crystal, case, method, remark, IAO-derived net atomic charge q(Si) in the ground state [e]
SiO2 on (110)-oriented Si, Si atom (bonded to 5 O at 1.65 to 1.83 Å; 1.8 Å from the defect's centre; 4.7 Å into the amorphous SiO2 from the interface) at an O dangling bond (backed by one Si) (charge -1; 5.8 Å into the amorphous SiO2 from the interface) in a stack, hybrid DFT (HSE06), one small model of the interface; atoms move off their sites, 1.79